LuBiO3 [R-3], at 6 GPa
functional: DFT-PBEsol
remark: without LO-TO splitting
highest optical phonon frequency at Γ: 575 1/cm